DFT results

crystal & case & method & shortest Ti-Rh distance from the solute [angstrom] & Q$_{Bader}$(Ti solute) [e] & site volume of the Ti solute from Voronoi tessellation [Å³] \\
\hline
Ti at the Σ11 (113)[1-10] symmetric tilt grain boundary in fcc Rh & most stable site, one solute atom per 0.84 nm² & r2SCAN meta-GGA & 2.46 & 1.54 & 13.9 \\